Simulation summary

## HfC (hafnium carbide) (Fm-3m, cubic), tantalum impurity atoms dissolved, chemical potentials bounded by the elemental phases or spontaneous vacancy formation, competing compounds not considered
PBEsol on r²SCAN geometries results
remark: the same calculation in r2SCAN missed its lab check
equilibrium Ea for Hf-vacancy-assisted diffusion from the ground-state site, Hf-rich: 14.47 eV
equilibrium activation energy for diffusion by the Hf vacancy mechanism, relative to its most stable site (C-rich limit): 13.25 eV

## HfN (hafnium nitride) (Fm-3m, cubic), germanium impurity atoms dissolved, chemical potentials bounded by the elemental phases or spontaneous vacancy formation, competing compounds not considered
PBEsol on r²SCAN geometries results
remark: the same calculation in r2SCAN missed its lab check
equilibrium Ea for Hf-vacancy-assisted diffusion from the ground-state site, Hf-rich: 7.14 eV
equilibrium activation energy for diffusion by the N vacancy mechanism, relative to its most stable site (Hf-rich limit): 3.49 eV
equilibrium activation energy for diffusion by the Hf vacancy mechanism, relative to its most stable site (N-rich limit): 3.34 eV
equilibrium Ea for N-vacancy-assisted diffusion from the ground-state site, N-rich: 7.28 eV